Simulation summary

Pb3SSnTe3 (R3m, #160), uniaxially strained by +2% along [0001], zero transverse strain by HLE17 => calculated VBM–CBM gap 1.1 eV
AlMg2Pd (P6_3/mmc, #194) by optB88-vdW => calculated VBM–CBM gap 0.0 eV
TiWIr6 (P4/mmm) by mBEEF => calculated VBM–CBM gap 0.0 eV
Ag2GeS2Se2Zn (Fmm2, #42) by B1WC => calculated VBM–CBM gap 1.0 eV